First-principles data

When body-centered tetragonal In(110) grown on monoclinic YTaO4(11-1) is calculated with r2SCAN+rVV10, the shortest interfacial contact distance is 2.46 Å and the interface dipole potential step ΔV is 0.532 eV.

We ran r2SCAN+rVV10 on hexagonal YCu5(10-10) grown on rock-salt MgO(100) and found that its shortest interfacial contact distance is 2.36 Å and its interface dipole potential step ΔV is 1.38 eV.

We ran r2SCAN+rVV10 on fcc Au(110) grown on tetragonal SnO2(100), coincidence cell 2 and found that its shortest interfacial contact distance is 2.21 Å and its interface dipole potential step ΔV is -1.11 eV.

We ran r2SCAN+rVV10 on hexagonal CrSi2(10-10) grown on cubic BP(110) and found that its shortest interfacial contact distance is 2.12 Å.

When cubic LaPb3(111) grown on hexagonal K3Sb(0001) is calculated with r2SCAN+rVV10, the shortest interfacial contact distance is 3.25 Å and the interface dipole potential step ΔV is 2.00 eV.

When hexagonal Sr(0001) grown on pyrochlore Bi2Ru2O7(111) is calculated with r2SCAN+rVV10, the shortest interfacial contact distance is 2.31 Å.

We ran r2SCAN+rVV10 on P6/mmm LaCu2(0001) on Fm-3m SrO(100) and found that its shortest interfacial contact distance is 2.05 Å and its interface dipole potential step ΔV is 2.83 eV.

We ran r2SCAN+rVV10 on fcc Al(111) grown on cubic Si(111) and found that its shortest interfacial contact distance is 2.50 Å and its interface dipole potential step ΔV is -0.576 eV.